DFT results

calcium peroxide [I41/amd]; PET-MAD-S 1.6 (machine-learned potential); cell volume per atom 17.1 Å3/atom